Simulation summary

ordered Mg0.2Zn0.8O (I-4m2, tetragonal), (110) biaxial strain, ε = +2%
functional: WC
conduction-band effective mass: 0.19 m0

ordered Ge1.5Si1.5N4 (R3, rhombohedral), (10-10) biaxial strain, ε∥ = +2%, ε⊥ = 0
functional: GGA-PBEsol
conduction-band effective mass: 0.32 m0

Cu2GaScO4 (P-3m1)
functional: GGA-PBEsol
conduction-band effective mass: 0.47 m0

ordered Rb0.5Li0.5F (C2/c, monoclinic), +2.4% strain along [100], no Poisson relaxation
functional: PBE+D3(BJ)
conduction-band effective mass: 0.55 m0